ordered AgScS0.5Se1.5 (#5) | HSE06 | mean separation ⟨d⟩ between scandium and its 4 closest neighbors 2.540 Å